First-principles data

When chlorine substituting for oxygen in amorphous indium gallium zinc oxide (In:Ga:Zn = 2:1:1) (mean over sites, Fermi level at the conduction band minimum, against ½Cl2 and ½O2) is calculated with HSE06 (remark: a learned potential made the glass; not checked against measurements; some of its traps are shallow in r2SCAN, and may ionise in a larger cell), the formation energy (charge -1) is 2.95 eV.

When the reaction [C5H6O2]H* + HfCpCl3 → [C5H6O2]Hf(C5H5)Cl2* + HCl (HfCpCl3 = trichloro(cyclopentadienyl)hafnium) at a full inhibitor layer of acetylacetone (enol) (bound by Hacac → C5H7O2* + ½ H2; 2.5 per nm²) on Ru(0001) (clean surface) (1.57 nm² cell, gas at 10 Pa) is calculated with transition-state theory on optB88-vdW//r2SCAN+rVV10 (remark: not checked against measurements; from a constrained structure, not a true saddle; the products lie above the transition state; with estimated vibrations), the log10 of the rate constant of the reaction from the adsorbed state in s⁻¹ (250 °C) is 6.7.